Computed values

## amorphous Ta67La33 oxide
r2SCAN+rVV10 results
remark: a learned potential made the glass
⟨Z*⟩ of La: 4.39 e
⟨Z*⟩ of O: -2.41 e
⟨Z*⟩ of Ta: 5.65 e

## amorphous Sb24As17Se51Te8
r2SCAN+rVV10 results
remark: a learned potential made the glass
⟨Z*⟩ of As: 1.57 e
⟨Z*⟩ of Sb: 3.12 e
⟨Z*⟩ of Se: -1.83 e
⟨Z*⟩ of Te: -0.84 e

## amorphous In73Ga27 oxide
r2SCAN+rVV10 results
remark: a learned potential made the glass
⟨Z*⟩ of Ga: 2.92 e
⟨Z*⟩ of In: 3.25 e
⟨Z*⟩ of O: -2.10 e

## amorphous Ge40S23Te37
r2SCAN+rVV10 results
remark: a learned potential made the glass
⟨Z*⟩ of Ge: 2.28 e
⟨Z*⟩ of S: -2.19 e
⟨Z*⟩ of Te: -1.12 e

## amorphous Zn59Si21W20 oxide
r2SCAN+rVV10 results
remark: a learned potential made the glass
⟨Z*⟩ of O: -1.86 e
⟨Z*⟩ of Si: 3.33 e
⟨Z*⟩ of W: 4.84 e
⟨Z*⟩ of Zn: 2.23 e

## amorphous Hf0.33La0.3Al0.29Si0.08O1.705
r2SCAN+rVV10 results
remark: a learned potential made the glass
⟨Z*⟩ of Al: 2.81 e
⟨Z*⟩ of Hf: 4.70 e
⟨Z*⟩ of La: 4.10 e
⟨Z*⟩ of O: -2.27 e
⟨Z*⟩ of Si: 3.28 e

## amorphous Hf54Si24Sr11Zr11 oxide
r2SCAN+rVV10 results
remark: a learned potential made the glass
⟨Z*⟩ of Hf: 4.75 e
⟨Z*⟩ of O: -2.24 e
⟨Z*⟩ of Si: 3.46 e
⟨Z*⟩ of Sr: 2.63 e
⟨Z*⟩ of Zr: 4.89 e

## amorphous Hf0.89Al0.11O1.945
r2SCAN+rVV10 results
remark: a learned potential made the glass
⟨Z*⟩ of Al: 2.98 e
⟨Z*⟩ of Hf: 4.95 e
⟨Z*⟩ of O: -2.43 e

## amorphous Al0.42Mg0.24Hf0.22Y0.12O1.49
r2SCAN+rVV10 results
remark: a learned potential made the glass
⟨Z*⟩ of Al: 2.82 e
⟨Z*⟩ of Hf: 4.63 e
⟨Z*⟩ of Mg: 2.08 e
⟨Z*⟩ of O: -2.10 e
⟨Z*⟩ of Y: 3.72 e

## amorphous Si60Mg40 oxynitride with 51% N
r2SCAN+rVV10 results
remark: a learned potential made the glass
⟨Z*⟩ of Mg: 2.07 e
⟨Z*⟩ of N: -2.27 e
⟨Z*⟩ of O: -1.94 e
⟨Z*⟩ of Si: 3.11 e

## amorphous Hf85Al15 oxynitride with 13% N
r2SCAN+rVV10 results
remark: a learned potential made the glass
⟨Z*⟩ of Al: 3.00 e
⟨Z*⟩ of Hf: 4.87 e
⟨Z*⟩ of N: -3.03 e
⟨Z*⟩ of O: -2.47 e

## amorphous Hf0.73Si0.27O2
r2SCAN+rVV10 results
remark: a learned potential made the glass
⟨Z*⟩ of Hf: 4.82 e
⟨Z*⟩ of O: -2.23 e
⟨Z*⟩ of Si: 3.53 e